Calculated properties

Compound & Space group & System & Method & Remark & Transition level above valence band (0/-1) [eV] \\
\hline
rhombohedral LaAlO3 & R-3c & N on O's site, in its lowest form at each charge & DFT-HSE06 & not checked against measurements & 1.95 \\